crystal	space group	system	functional	remark	CBM depth below vacuum [eV]
InGaS2	R3m	2D sheet, number of layers: 2	r2SCAN+D3(BJ)	doubtful	4.7
YSc2In2N5	Imm2	(010) facet, thickness t = 4.6 Å	LDA	-	3.1
Hf2TiS6	C2/m	2D sheet, 1L	LDA	-	5.8
CdHgZnS3	P3m1	(11-20) surface, 6.0 Å film	PBEsol	-	4.3